Crystal; Symmetry; Case; Method; Remark; Formation energy [eV]
VZn₃Ga₃; R3̄m, no. 166; neutral vacant vanadium site (Va_V), 28-atom cell, from the pure elements; LDA; doubtful: it includes the strain energy of another functional's geometry; 2.42
Hf₂Cr₃Al; R3̄m, no. 166; neutral vacant aluminum site (Vac_Al), 24-atom cell, from the pure elements; r2SCAN; -; 3.90
BiSbTe₃; -; neutral bismuth antisite on the antimony site (Bi_Sb) in a sheet, 20-atom cell, from the pure elements; PET-OMat-S (machine-learned potential); -; -0.23
Pd₄Ni₂Ge₂Si; Amm2, no. 38; neutral palladium antisite on the silicon site (Pd_Si), 36-atom cell, from the pure elements; HSE06; doubtful: it includes the strain energy of another functional's geometry; 4.36